DFT results

orthorhombic Al2Th2C3 [Pnnm] by DFT-PBEsol => formation energy -0.35 eV/atom
monoclinic GeSi2O6 [C2] by DFT-HSE06 => formation energy -2.50 eV/atom
Sb3Te2S2 [C2/m] by r²SCAN+rVV10 => formation energy -0.09 eV/atom
AgCu2AsTe4 [I-42m] by DFT-r2SCAN => formation energy -0.06 eV/atom
tetragonal Ga2CdGeAs4 [I-42m] by r²SCAN+rVV10 => formation energy -0.28 eV/atom
Ba2UO5 [C2/c] by DFT-HSE06 => formation energy -3.28 eV/atom
orthorhombic Pd3MnGe2 [Pmc21] by DFT-r2SCAN => formation energy -0.45 eV/atom
Cu2CdSnSeS3 [Cm] by r²SCANh => formation energy -0.55 eV/atom
Pt5Ge2 [C2/c] by DFT-r2SCAN => formation energy -0.36 eV/atom
trigonal Ru6NbSc5 [P-3m1] by DFT-r2SCAN => formation energy -0.60 eV/atom
hexagonal Au3Pt2Y [P-62m] by DFT-r2SCAN => formation energy -0.54 eV/atom
WAs2 [C2/m] by DFT-r2SCAN => formation energy -0.07 eV/atom
tetragonal Hf2Si [I4/mcm] by optB86b-vdW => formation energy -0.74 eV/atom [measured: formation enthalpy -190 kJ/mol (298 K)]
monoclinic NbFeNiO4F2 [Pm] by r²SCAN+U => formation energy -2.39 eV/atom
NbMn [Pm-3m] by DFT-r2SCAN => formation energy 0.02 eV/atom
CaAg4Al8 [I4/mmm] by DFT-r2SCAN => formation energy -0.13 eV/atom
monoclinic InGe3C3N [Pm] by DFT-r2SCAN => formation energy 0.32 eV/atom
triclinic Cu2Cd3As4O16 [P1] by r²SCAN+U => formation energy -1.24 eV/atom
orthorhombic In2SrO4 [Pnma] by r²SCAN+rVV10 => formation energy -2.31 eV/atom
cubic Ir6Ti2B [Fm-3m] by DFT-r2SCAN => formation energy -0.76 eV/atom
MgHgTe2 [I-42d] by r²SCAN+rVV10 => formation energy -0.58 eV/atom